- ZrO2 with the monoclinic P21/c structure, Li acceptors on 6.25% of the cation sublattice, O-site vacancies (4.69%) providing charge compensation, stress-free, Zr30Li2O61 SQS supercell, one configuration: r²SCAN+rVV10 mean Bader charge of Li 0.91 e, mean Bader charge of Zr 2.67 e, mean Bader charge of O -1.34 e